Simulation summary

gaseous ZnF⁺, singlet, cation of: zinc monofluoride
functional: ωB97X-D3(BJ)
Hirshfeld charge on the Zn atom: 1.24 e
Hirshfeld charge on the F atom: -0.24 e

the gas-phase dissociative ionization e⁻ + SiFBr → SiF⁺ + Br + 2 e⁻
functional: B2GP-PLYP-D3(BJ)//ωB97X-D3(BJ)
remark: not checked against measurements
thermochemical threshold energy at 0 K: 11.20 eV

CH3CCHC adsorbed on Ru(10-15)
functional: rev-vdW-DF2
remark: this method missed its lab check
formation energy (against CH4(g) and H2(g)): 2.46 eV

aluminium arsenide, Ge atom occupying an Al lattice site (Ge_Al)
functional: hybrid DFT (HSE06)
distance from the Ge atom to its nearest neighbour, As (charge +1): 2.46 Å
displacement of the Ge atom from the lattice site (charge +1): 0.02 Å

c-boron nitride, H interstitial (H_i), lowest-energy configuration for each charge state
functional: hybrid DFT (HSE06)
remark: not checked against measurements
transition level above the valence band top at a hydrostatic volume change of +1.5% (0/-1): 3.973 eV
transition level above the valence band top at +2% biaxial strain in the (001) plane in the most favourable orientation (0/-1): 3.816 eV
transition level above the valence band top at -1% strain under uniaxial stress along [110] in the most favourable orientation (0/-1): 3.964 eV
transition level above the valence band top at +1% strain under uniaxial stress along [110] in the most favourable orientation (0/-1): 3.988 eV

the gas-phase reaction Al(acac)I2 → Al(CH3C(O)CHC(CH2)O)I + HI, acac: acetylacetonate
functional: rev-vdW-DF2//PBE0-D3(BJ)
remark: not checked against measurements
reaction enthalpy at 298 K: 260.8 kJ/mol

an O vacancy in amorphous In-Ga-Zn oxide (In:Ga:Zn = 5:1:6), 162-atom sample no. 5, Fermi level at the conduction band minimum, against ½O2
functional: hybrid DFT (HSE06)
remark: a learned potential made the glass; not checked against measurements
formation energy at the most stable site (charge +2): 2.00 eV
formation energy at the most stable site (charge 0): 2.70 eV

MFM capacitor at V = 0 (film: Pca21 Hf0.5Zr0.5O2 (001), both electrodes: TaN (111) with Ta termination), 8 cation planes thick, ordered alloy, rock-salt TaN strained to fit the film, abrupt single-domain model, polarization counted from cubic fluorite, at the interface that the polarization points toward
functional: r²SCAN+rVV10
remark: not checked against measurements; an electrode reconstructed
areal density of contacts from the film's Hf to the electrode's Ta: 15.1 per nm²
shortest length of contacts from the film's Hf to the electrode's Ta: 2.92 Å
mean length of contacts from the film's Hf to the electrode's Ta: 3.36 Å

ordered In0.125Al0.875N [Cm, #8], Co interstitial (Co_i), ordered phase of the alloy
functional: DFT (r2SCAN)
remark: a lower state may be missing
unpaired electrons (charge +3): 0.0
unpaired electrons (charge +2): 1
unpaired electrons (charge +1): 2
unpaired electrons (charge 0): 1
unpaired electrons (charge -1): 0.0
local moment on the Co atom (charge +2, in its PAW sphere): 0.89 μB

gas-phase dissociative ionization e⁻ + Ni(OMe)2 → Ni(OMe)⁺ + OCH3 + 2 e⁻
functional: B2GP-PLYP-D3(BJ)//ωB97X-D3(BJ)
remark: not checked against measurements
thermochemical threshold energy at 0 K: 11.62 eV

gaseous CF2CCl
functional: ωB97M-V//ωB97X-D3(BJ)
remark: not checked against measurements
adiabatic electron affinity: 2.49 eV

In-Zn-O in the amorphous phase (In:Zn at. ratio 1:2), O atom (bonded to 4 Zn; 3.78 Å from the defect) at interstitial H (charge -1; as H on metal; nearest metals Zn at 1.7 Å, Zn at 1.7 Å, Zn at 1.8 Å, Zn at 2.8 Å and In at 3.2 Å)
functional: HSE06 on r²SCAN geometries
remark: such values missed their lab check; a learned potential made the glass; it may ionize in a larger cell; usually not the lowest form at this charge
quadrupole coupling C_Q of ¹⁷O: -1.09 MHz

clean Co(0001), reaction HfCp(OMe)3 → C8H13HfO3* + H* (by C-H scission; HfCp(OMe)3 = (cyclopentadienyl)trimethoxohafnium), 0.84 nm² surface unit cell
functional: r²SCAN+rVV10
remark: crowded by its periodic images
Bader charge of the reacting Co atom at the transition state: 0.11 e
Bader charge of the reacting C atom at the transition state: -0.34 e
Bader charge of the reacting H atom at the transition state: -0.12 e

monoclinic (P21/c) ZrO2 with Lu on 6.25% of the cation sites and compensating vacancies on 1.56% of the O sites, clamped to the polar phase's (001) plane at -2% biaxial strain, in its own lowest orientation, one quasi-random Zr30Lu2O63 cell
functional: DFT-PBEsol
remark: not checked against measurements
theoretical band gap (counting any defect levels): 3.5 eV

the gas-phase dissociative ionization e⁻ + Ge(allyl)Cl3 → Ge(allyl)Cl2⁺ + Cl + 2 e⁻
functional: B2GP-PLYP-D3(BJ)//ωB97X-D3(BJ)
remark: not checked against measurements
thermochemical threshold energy at 0 K: 11.43 eV

interstitial Pb in amorphous InGaZnO4, charge state +2, EF at midgap, averaged over the lowest-energy site of each cell
functional: PBEsol on r²SCAN geometries
remark: not checked against measurements; a learned potential made the glass
solution energy (against bulk Pb): -2.13 eV
solution energy (against a free Pb atom): -5.48 eV

aqueous cleavage of the Ge-Ge bond of GeH2(GeH3)-GeH3 (a cluster model of germanium) by HF with HCl, 3 additional explicit water molecules, 1 M preassociated etchant, direct pathway without adduct formation
functional: LC-ωPBE-D3(BJ)/SMD//B3LYP-D4
remark: this method missed its lab check
Gibbs energy of the reactant complex relative to the separated reactants (25 °C): 28.9 kJ/mol
Gibbs energy of the transition state relative to the separated reactants (Ge-F forms, Ge-Ge breaks and 2 H transfers, 25 °C): 172.2 kJ/mol
Gibbs energy of the product complex relative to the separated reactants (25 °C): 34.8 kJ/mol

an isolated pair of neutral Tc and Cs atoms, lowest electronic state found, spin-unrestricted
functional: scalar-relativistic r²SCAN
net number of unpaired spins (0.9 Å apart): 0.00
net number of unpaired spins (1 Å apart): 0.00
net number of unpaired spins (1.1 Å apart): 0.00
net number of unpaired spins (1.2 Å apart): 0.00
net number of unpaired spins (1.3 Å apart): 2
net number of unpaired spins (1.4 Å apart): 2

B replacing Al at the 180° (21-30) DW in wurtzite-phase AlN, stepped IDB* (a kink each 2½ cells), propagating through movement of those kinks, net defect charge 0, one defect in each 123 Å² of wall
functional: HSE06 on r²SCAN+rVV10 geometries
remark: not checked against measurements
barrier for the wall to step through the defect (easier direction): 1.274 eV
barrier for the wall to step through the defect (harder direction): 1.274 eV
highest overall climb for the wall to pass the defect (easier direction): 1.720 eV
highest overall climb for the wall to pass the defect (harder direction): 1.720 eV
barrier for the same area of wall without the defect: 1.497 eV

solid Ti(C7H9N)Br4 (C7H9N has SMILES Cc1cccc(C)n1), C2 molecular crystal, primitive cell of 2 formula units
functional: rev-vdW-DF2
remark: this method missed its lab check on differences between like compounds
change in zero-point energy on sublimation: -2.2 kJ/mol

the gas-phase dissociative electron attachment e⁻ + WSF4 → WF4⁻ + S
functional: r²SCAN-D4//ωB97X-D3(BJ)
remark: not checked against measurements
thermochemical threshold energy at 0 K: 3.41 eV

beta-trisilicon tetranitride, Ga atom occupying a Si lattice site (Ga_Si), -1 charge state, 1 × 10²⁰ defects per cm³, at 300 K within the relaxation time approximation, excluding scattering by free carriers
functional: r²SCAN + T-matrix and Boltzmann transport
remark: this method missed its lab check on dopants that give free carriers; the defect's scattering is probably a little low; this method makes the pure crystal's conductivity far too high
phonon frequency (below which 50% of the heat is carried): 3.1 THz
phonon mean free path (below which 50% of the heat is carried): 390 nm

bare NiAl(110), surface Al atom (bonded to 6 Ni and 2 Al, and to O of the adsorbate; 0.2 Å above the adsorbate-free surface's top heavy atom) beside intact adsorbed Si(OEt)4, coverage 1.08 per nm²
functional: r²SCAN ΔSCF on r²SCAN+rVV10 geometries
remark: its lab check passed, but had no case like this; partly dissociated, with a bond stretched by over 18%
core-level Al 2p3/2 binding-energy shift (relative to the substrate's own line): 0.46 eV
initial-state part of the Al 2p3/2 shift (relative to the substrate's own line): 0.48 eV
final-state (screening) part of the Al 2p3/2 shift (relative to the substrate's own line): -0.02 eV

1T-PtS2 monolayer, free-standing, with adjacent upper-face and lower-face S vacancies at minimum separation and one Co atom, adsorption minimum, periodically repeated 46-atom sheet
functional: HSE06+rVV10 on r²SCAN+rVV10 geometries
highest filled level relative to the vacuum (on the atom's side): -6.13 eV
lowest empty level relative to the vacuum (on the atom's side): -4.94 eV